Calculated properties

Compound, Case, Theory, Remark, Result
gaseous Si(NEt2)2, name: bis(diethylamido)silicon, B2GP-PLYP-D3(BJ)//ωB97X-D3(BJ), not checked against measurements, VIE 7.40 eV; adiabatic ionization potential 7.04 eV
gaseous TiMe, name: methyltitanium, r²SCAN-D4//ωB97X-D3(BJ), not checked against measurements, VIE 6.63 eV; adiabatic ionization potential 6.59 eV; electron affinity (vertical) 0.53 eV; EA_ad 0.54 eV; vertical detachment energy (VDE) of the anion 0.56 eV
gaseous Ti(NH2)2(NMe2), name: diamido(dimethylamido)titanium, r²SCAN-D4//ωB97X-D3(BJ), not checked against measurements, VIE 5.95 eV; adiabatic ionization potential 5.87 eV
gaseous NiClBr, name: bromochloronickel, r²SCAN-D4//ωB97X-D3(BJ), not checked against measurements, VIE 10.40 eV; EA_ad 2.65 eV
gaseous RhBr(CO)2, name: bromodicarbonylrhodium, B2GP-PLYP-D3(BJ)//ωB97X-D3(BJ), not checked against measurements, VIE 9.58 eV; adiabatic ionization potential 9.42 eV; electron affinity (vertical) 2.00 eV; EA_ad 2.50 eV; vertical detachment energy (VDE) of the anion 3.03 eV
gaseous InHMe, name: hydrido(methyl)indium, PBE0-D3(BJ)//ωB97X-D3(BJ), not checked against measurements, VIE 7.19 eV; adiabatic ionization potential 6.23 eV; electron affinity (vertical) 0.76 eV; EA_ad 1.20 eV; vertical detachment energy (VDE) of the anion 1.46 eV
gaseous Ru(CO)(PMe3), name: carbonyl(trimethylphosphine)ruthenium, B2GP-PLYP-D3(BJ)//ωB97X-D3(BJ), not checked against measurements; a ground state's spin is unsure, VIE 6.36 eV; adiabatic ionization potential 6.22 eV; EA_ad 0.78 eV
gaseous SnOI, name: iodooxotin, B2GP-PLYP-D3(BJ)//ωB97X-D3(BJ), not checked against measurements, VIE 9.47 eV; adiabatic ionization potential with rearrangement of the cation 7.47 eV; EA_ad 3.52 eV
gaseous Sc(SiH3)Cl2, name: dichloro(silyl)scandium, ωB97M-V//ωB97X-D3(BJ), not checked against measurements, VIE 9.34 eV; electron affinity (vertical) 1.65 eV; EA_ad 1.99 eV; vertical detachment energy (VDE) of the anion 2.24 eV
gaseous Ni(EtCp)H, name: (ethylcyclopentadienyl)hydridonickel, PBE0-D3(BJ)//ωB97X-D3(BJ), not checked against measurements, VIE 7.96 eV; adiabatic ionization potential 7.53 eV; vertical detachment energy (VDE) of the anion 1.43 eV
gaseous Mg(CF3)Cl, name: chloro(trifluoromethyl)magnesium, ωB97M-V//ωB97X-D3(BJ), not checked against measurements, VIE 11.08 eV; adiabatic ionization potential 10.01 eV; electron affinity (vertical) 0.38 eV; EA_ad 1.11 eV; vertical detachment energy (VDE) of the anion 1.83 eV
gaseous CCl3I, name: trichloroiodomethane, PBE0-D3(BJ)//ωB97X-D3(BJ), -, VIE 9.69 eV
gaseous SnCpCl3, name: trichloro(cyclopentadienyl)tin, r²SCAN-D4//ωB97X-D3(BJ), not checked against measurements, VIE 8.80 eV; adiabatic ionization potential 8.35 eV; electron affinity (vertical) 0.93 eV; EA_ad 2.24 eV; vertical detachment energy (VDE) of the anion 3.34 eV
gaseous dmp, name: 3-dimethylaminopropyl radical, PBE0-D3(BJ)//ωB97X-D3(BJ), not checked against measurements, VIE 7.77 eV; adiabatic ionization potential with rearrangement of the cation 5.04 eV; vertical detachment energy (VDE) of the anion 0.33 eV
gaseous Cu(acac)(CNMe), name: (acetylacetonato)(methyl isocyanide)copper, B2GP-PLYP-D3(BJ)//ωB97X-D3(BJ), not checked against measurements; the double hybrid and the other functionals disagree, VIE 8.31 eV; adiabatic ionization potential 7.67 eV
gaseous SnH3(NCO), name: trihydrido(isocyanato)tin, ωB97M-V//ωB97X-D3(BJ), not checked against measurements, VIE 10.55 eV; adiabatic ionization potential 10.09 eV; EA_ad 0.53 eV; vertical detachment energy (VDE) of the anion 2.33 eV
gaseous Ru(allyl)(CO)3, name: (allyl)tricarbonylruthenium, r²SCAN-D4//ωB97X-D3(BJ), not checked against measurements, VIE 7.49 eV; adiabatic ionization potential 6.92 eV; electron affinity (vertical) 1.60 eV; EA_ad 2.13 eV; vertical detachment energy (VDE) of the anion 2.69 eV
gaseous BFCl2, name: dichlorofluoroborane, r²SCAN-D4//ωB97X-D3(BJ), this method's mean absolute error is over its lab check's limit, VIE 11.66 eV
gaseous Ta(OH), name: hydroxotantalum, ωB97M-V//ωB97X-D3(BJ), not checked against measurements, VIE 6.98 eV; electron affinity (vertical) 0.27 eV; EA_ad 0.44 eV; vertical detachment energy (VDE) of the anion 0.41 eV
gaseous MoO2Cl2(AsH3), name: (arsine)dichlorodioxomolybdenum, PBE0-D3(BJ)//ωB97X-D3(BJ), not checked against measurements, VIE 10.15 eV; adiabatic ionization potential 8.96 eV; electron affinity (vertical) 1.56 eV; adiabatic electron affinity (AEA) with the anion as a loose complex of fragments 2.66 eV; anion VDE (anion is a weakly bound complex of fragments) 3.19 eV
gaseous LaCl3(NH3), name: amminetrichlorolanthanum, r²SCAN-D4//ωB97X-D3(BJ), not checked against measurements, VIE 9.87 eV; adiabatic ionization potential 9.53 eV; electron affinity (vertical) 0.48 eV; EA_ad 0.77 eV; vertical detachment energy (VDE) of the anion 1.26 eV
gaseous SnH2F2, name: difluorodihydridotin, CCSD(T)//ωB97X-D3(BJ), not checked against measurements, VIE 12.69 eV; adiabatic ionization potential 11.79 eV; EA_ad 0.79 eV; vertical detachment energy (VDE) of the anion 2.77 eV
gaseous InH(OiPr), name: hydrido(isopropoxo)indium, CCSD(T)//ωB97X-D3(BJ), not checked against measurements, VIE 7.61 eV; adiabatic ionization potential 6.71 eV; electron affinity (vertical) 1.37 eV; EA_ad 1.94 eV; vertical detachment energy (VDE) of the anion 2.27 eV
gaseous RuF2(CO)2, name: dicarbonyldifluororuthenium, PBE0-D3(BJ)//ωB97X-D3(BJ), not checked against measurements; a ground state's spin is unsure, VIE 10.04 eV; adiabatic ionization potential 9.15 eV; electron affinity (vertical) 1.84 eV; EA_ad 3.29 eV
gaseous BMe3(NH3), name: amminetrimethylboron, ωB97M-V//ωB97X-D3(BJ), not checked against measurements, VIE 9.59 eV; adiabatic ionization potential 8.43 eV
gaseous Sn(CF3), name: (trifluoromethyl)tin, B2GP-PLYP-D3(BJ)//ωB97X-D3(BJ), not checked against measurements, VIE 7.78 eV; adiabatic ionization potential 7.69 eV; electron affinity (vertical) 1.53 eV; EA_ad 1.64 eV; vertical detachment energy (VDE) of the anion 1.71 eV
gaseous Si(CH2Ph)F3, name: (benzyl)trifluorosilane, ωB97M-V//ωB97X-D3(BJ), not checked against measurements, VIE 9.06 eV; adiabatic ionization potential 8.77 eV
gaseous GeMe3(NEtMe), name: (ethylmethylamino)trimethylgermane, ωB97M-V//ωB97X-D3(BJ), not checked against measurements, VIE 7.66 eV; adiabatic ionization potential 7.14 eV
gaseous BCl3(PH3), name: trichloro(phosphine)boron, CCSD(T)//ωB97X-D3(BJ), not checked against measurements, VIE 10.60 eV; EA_ad 0.57 eV; vertical detachment energy (VDE) of the anion 1.93 eV
gaseous As(OMe), name: methoxoarsenic, r²SCAN-D4//ωB97X-D3(BJ), not checked against measurements, VIE 8.30 eV; adiabatic ionization potential 8.08 eV; electron affinity (vertical) 0.73 eV; EA_ad 0.85 eV; vertical detachment energy (VDE) of the anion 0.90 eV
gaseous BBrI, name: bromoiodoboron, ωB97M-V//ωB97X-D3(BJ), not checked against measurements, VIE 8.03 eV; electron affinity (vertical) 1.00 eV; EA_ad 1.84 eV; vertical detachment energy (VDE) of the anion 2.68 eV
gaseous PtCl2(CO), name: carbonyldichloroplatinum, B2GP-PLYP-D3(BJ)//ωB97X-D3(BJ), not checked against measurements, VIE 9.86 eV; adiabatic ionization potential 9.78 eV; electron affinity (vertical) 2.51 eV; EA_ad 3.21 eV; vertical detachment energy (VDE) of the anion 3.74 eV